DFT results

* Mg-V-Rh compound Mg5VRh6 [Cmmm]: PET-MAD-S 1.6 (machine-learned potential) (remark: without LO-TO splitting) highest phonon wavenumber at q = 0 (without LO–TO splitting) 349 cm⁻¹
* CuGeAsTe [R3m], neutral Ge vacancy, 28-atom cell: HSE06 N(E) within ~0.4 eV of EF 0.300 states/eV per atom
* YLuSb2O8 [C2]: HSE06 bulk modulus B0 159 GPa
* Y-Zn-Ga compound Y3Zn2Ga [P4/mmm]: TASK N(E) within ~0.2 eV of EF 0.577 states/eV per atom